| formula | space group | case | method | remark | result |
|---|---|---|---|---|---|
| ordered Hf0.5Zr0.5O2 | Pc, No. 7 | W–La complex (W_Hf–La_Hf), polar orthorhombic phase, alternating Hf/Zr (001) layers, charge state +1 | r2SCAN | such values missed their lab check | mean initial-state O 1s binding energy shift of 2 atoms at 3.1 Å from the defect centre, relative to the pristine crystal -0.07 eV; O 1s binding energy shift relative to defect-free bulk in the initial-state approximation (single atom 3.2 Å from the defect centre) 0.63 eV; initial-state O 1s core-level binding-energy shift relative to the perfect crystal (single atom 3.7 Å from the defect center, lower value of the 2 inequivalent sites at that distance) 0.23 eV; initial-state O 1s core-level shift (CLS, binding-energy scale) from pristine bulk for one atom in the shell 3.7 Å from the defect center, higher in value of the shell's 2 site classes 1.10 eV; O 1s binding energy shift relative to defect-free bulk in the initial-state approximation (single atom 3.9 Å from the defect centre) 0.47 eV; O 1s binding energy shift relative to defect-free bulk in the initial-state approximation (single atom 4.0 Å from the defect centre) -0.09 eV |
| β-gallium oxide | - | S–S complex (S_O–S_O), +2 charge state, on the oxygen site with 3 gallium neighbors between 1.84 and 1.94 Å | r2SCAN | such values missed their lab check | initial-state O 1s core-level binding energy shift relative to the pristine crystal, averaged over 2 atoms at 2.8 Å from the defect center (lower value of 2 inequivalent site types at that distance) 0.53 eV; average initial-state O 1s core-level shift (CLS, binding-energy scale) from pristine bulk for 2 atoms in the shell 2.8 Å from the defect center, higher in value of the shell's 2 environments 0.76 eV; mean initial-state O 1s binding energy shift of 2 atoms at 3.4 Å from the defect centre, relative to the pristine crystal 0.66 eV; mean initial-state O 1s binding energy shift of 2 atoms at 3.7 Å from the defect centre, relative to the pristine crystal 0.93 eV |